Q: What does r²SCAN with a full core hole give for the mean spectrum of 8 random O atoms in non-crystalline InGaZnO4 formed by cooling at 270 kelvin per picosecond (defect-free, melt-quenched sample 6, broadened by 1 eV, energy scale aligned to the experimental peak of ZnO) (remark: such values missed their lab check; a learned potential made the glass)?
A: The onset of the O K-edge absorption (where the cross-section reaches 0.25 Mb) is 532.08 eV, the centroid of the O K-edge absorption (over 528 to 548 eV) is 538.53 eV and the peak energy of the O K-edge absorption (the only peak) is 534.3 eV.